DFT results

formula	method	theoretical minimum direct energy gap [eV]
orthorhombic CaBr2	r2SCAN+D3	5.13